Crystal & Space group & System & Theory & Remark & Average electron effective mass [m0] \\
\hline
NiPt$_{3}$O$_{8}$ & P$\bar{3}$m1 & - & DFT-HSE06 & doubtful & 2.05 \\
ZrSn$_{2}$S$_{4}$Se$_{2}$ & C2/m & 2D form, 1L & r2SCAN+D3(BJ) & - & 0.65 \\
SnZn$_{3}$S$_{4}$ & P$\bar{4}$3m & - & r2SCAN+rVV10 & - & 0.39 \\
YZnPO & C2/m & - & DFT-PBEsol & doubtful & 0.73 \\
CsKNa$_{2}$Te$_{2}$ & P2$_{1}$/m & - & DFT-PBEsol & - & 0.22 \\
Cd3HgS2Se2 & R3m & - & DFT-r2SCAN & - & 0.08 \\
HBiSe$_{2}$O$_{6}$ & Cc & - & rVV10 & - & 1.16 \\
BaSr$_{2}$TaN$_{3}$ & Amm2 & - & SG4 & - & 0.72 \\
In2GeTe & I-42d & - & HISS & - & 0.04 \\
Pb$_{7}$Se$_{6}$Te & C2/m & - & DFT (LDA) & - & 0.12 \\
ordered CuTe$_{0.5}$Se$_{1.5}$ & Cc & - & HSE12 & - & 0.45 \\
BaCaScTaO$_{6}$ & F$\bar{4}$3m & - & LDA (VWN) & - & 0.55 \\